Crystal & Space group & Case & Theory & Remark & Result \\
\hline
a-In–Ga–Zn–O with cation ratio In:Ga:Zn = 5:1:6 & - & O atom (neighbours Ga at 2.00 Å (which has 5 O), Zn at 2.01 Å (4 O), In at 2.06 Å (4 O), Zn at 2.06 Å (4 O); 1.72 Å from the defect) at an O vacancy (charge +2; the missing O was bonded to 2 In and 2 Zn; nearest metals Zn at 2.2 Å, In at 2.2 Å, Zn at 2.6 Å, In at 2.6 Å and Ga at 3.3 Å) & LAK on r²SCAN geometries & such values missed their lab check; a learned potential made the glass; the sign means little, as η is near 1 & quadrupole coupling C_Q of ¹⁷O 2.16 MHz; field-gradient asymmetry η 0.82 \\
a single Na adatom on Pt(111) & - & - & r²SCAN+rVV10 & this method missed its lab check on metal adatoms; the program warned about an electronic state & adsorption energy from the free atom (negative if bound) -3.181 eV \\
V_Ge near the SiO2/Ge(001) interface & - & 3.4 Å into the Ge from interface 1, at a site bonded to 4 Ge & HSE & one site in one model & net spin moment (charge state -2) 0.00 μB; shortest distance across the vacancy, Ge-Ge (charge state -2) 3.23 Å \\
a-Ga-Zn-O (cation ratio Ga:Zn = 2:1) & - & Ga atom (with a share of the trapped electrons; neighbours O at 1.86, 1.87 and 2.05 Å; nearest metal Zn at 2.40 Å; 2.12 Å from the defect) at an O vacancy with one H 2.5 Å away (charge -1; as H on metal; the missing O was bonded to 2 Ga and 2 Zn; the metals nearest to the vacant site are Zn at 1.6 Å, Ga at 2.1 Å, Ga at 2.2 Å, Zn at 2.4 Å and Ga at 3.6 Å) & HSE06 on r²SCAN geometries & such values missed their lab check; a learned potential made the glass; metals trap two of the electrons & quadrupole coupling C_Q of ⁷¹Ga 34.8 MHz; field-gradient asymmetry η 0.51 \\
monoclinic HfO2 & P21/c & interstitial Ta, in its lowest form at each charge & HSE & the supercell may bias an open shell's anisotropy; not checked against measurements & slope of the formation energy with tensile biaxial strain in the (001) plane (charge 0) -257 meV/%; slope of the formation energy with tensile strain under uniaxial stress along [100] (charge 0) -106 meV/% \\
H-covered Ge(001)-2×1 & - & reaction Ge2H6(g) + H* → GeH3* + GeH4(g) (exchange with a surface group; the molecule's Ge atom gives one of its own H atoms to the leaving group, and takes the surface's) at a surface Sn atom next to Ge, 2.56 nm² cell & ωB97M-V//r²SCAN+rVV10 with a CCSD(T) cluster correction & not checked against measurements & adsorption energy before reaction (negative if bound) -0.46 eV \\
OH-terminated α-cristobalite SiO2(101) with 4.9 single Si-OH groups per nm² & - & band of the rock of CH3 bonded to Si (mixed with the antisymmetric Si-C stretch of CH3 bonded to Si; the 2nd highest in wavenumber of 3 such; 2 modes per cell) at the reacting site before the step O-SiMe3* + ZrCp(NMe2)3 → O-Zr(C5H5)(NMe2)2* + SiMe3(NMe2) (earlier: SiMe3(NMe2) binds at O-H and loses NMe2 as HNMe2), 1.6 nm² surface cell & GGA-PBEsol & such values missed their lab check in r2SCAN+rVV10 & harmonic wavenumber (intensity-weighted mean) 739 cm-1 \\
initially unpassivated ZrN(100) with bromine adsorbed to an areal density of 7.2 atoms/nm² & - & reaction Br(g) → Br(surface), 0.84 nm² supercell & RPBE//r²SCAN+rVV10 & not checked against measurements & mean reaction energy (from zero up to this coverage) -3.01 eV \\